Calculated properties

1. PdCu4 (I4/m, tetragonal), +0.75% strain applied along the [001] axis: MEAM (force field) strain energy per atom 0.162 meV atom⁻¹, σ (uniaxial, tension positive) 0.586 GPa
2. HfTaW2C4 (Cmmm, orthorhombic): HSE06 DOS within ~0.2 eV of E_F 0.282 states/eV per atom
3. NaZn2AlSe3S (Cm, monoclinic): PBEsol Hill-averaged shear modulus G_H 17.28 GPa, Young's modulus E in the Hill approximation 46.73 GPa, ω_max(Γ) of the simulation cell 415.3 1/cm, VRH Poisson's ratio 0.352, longitudinal sound velocity v_l (polycrystalline) 4.345 km/s, transverse wave speed c_T in a polycrystalline solid 2.076 km/s
4. La2Rh3Pt (R-3m): HSE06 atomic volume 18.7 Å3/atom
5. TiSi (P4/mmm, tetragonal), in the TiAl lattice: LDA (remark: doubtful) DOS within ~0.2 eV of E_F 0.556 states/eV per atom
6. Mo2RuAl3 (P63/mmc, hexagonal): PBEsol (remark: without LO-TO splitting) top zone-centre optical mode 566 1/cm
7. Ag2Cu3Al3 (R32, rhombohedral): PBEsol DOS within ~0.2 eV of E_F 0.320 states/eV per atom
8. SrLa2S2H4 (I4/mmm, tetragonal): SOGGA (remark: doubtful) electron band mass 0.98 m0